First-principles data

At the LDA level, antiparallel bilayer PtS$_2$ halfway between the AbC AcB and AbC BaC stackings (compressive normal stress of 1 GPa across the layers, letters run bottom to top, capital letters denote anions) (remark: not checked against measurements) shows a H − H(AbC AcB) of 39.34 meV per unit cell and a vdW gap d$_{vdW}$ (atomic plane to atomic plane) of 2.662 angstrom.

According to optB86b-vdW, an antiparallel bilayer of HfS2 midway between AbC AcB and AbC BaC stacking (under a vertical pressure of 1 GPa, sites lettered from the bottom, anions in capitals) (remark: not checked against measurements; sensitive to the choice of valence shells) has a H − H(AbC AcB) of 17.14 meV per unit cell and a vdW gap d$_{vdW}$ (atomic plane to atomic plane) of 2.976 angstrom.

According to LDA, an antiparallel bilayer of PtSe2 in AbC CbA stacking (under a vertical pressure of 1 GPa, sites lettered from the bottom, anions in capitals) (remark: not checked against measurements) has a H − H(AbC AcB) of 214.24 meV per unit cell and a vdW gap d$_{vdW}$ (atomic plane to atomic plane) of 3.515 angstrom.

At the HSE06-D3(BJ) on r2SCAN+rVV10 geometries level, bilayer 1T-SnSe$_2$ with antiparallel AbC–CbA stacking order (compressive normal stress of 2 GPa across the layers, letters run bottom to top, capital letters denote anions) (remark: not checked against measurements; sensitive to the layer spacing, which this method didn't relax) shows a H − H(AbC AcB) of 273.39 meV per unit cell.

At the optB86b-vdW level, bilayer 1T-ZrSe$_2$ with antiparallel AbC–CbA stacking order (compressive normal stress of 8 GPa across the layers, letters run bottom to top, capital letters denote anions) (remark: not checked against measurements; sensitive to the choice of valence shells) shows a H − H(AbC AcB) of 345.18 meV per unit cell and a vdW gap d$_{vdW}$ (atomic plane to atomic plane) of 2.994 angstrom.

According to rev-vdW-DF2, antiparallel bilayer SnS$_2$ halfway between the AbC AcB and AbC BaC stackings (compressive normal stress of 8 GPa across the layers, letters run bottom to top, capital letters denote anions) (remark: not checked against measurements; sensitive to the choice of valence shells) has a H − H(AbC AcB) of 92.43 meV per unit cell and a vdW gap d$_{vdW}$ (atomic plane to atomic plane) of 2.404 angstrom.

At the r2SCAN+rVV10 level, an antiparallel bilayer of HfSe2 with its upper layer shifted 1/6 of the cell's long diagonal from AbC CbA stacking (under a vertical pressure of 2 GPa, sites lettered from the bottom, anions in capitals, AbC AcB is at 1/3) (remark: not checked against measurements) shows a H − H(AbC AcB) of 82.76 meV per unit cell, a vdW gap d$_{vdW}$ (atomic plane to atomic plane) of 3.224 angstrom and an electrostatic potential jump from the vacuum below to the vacuum above of 20.3 mV.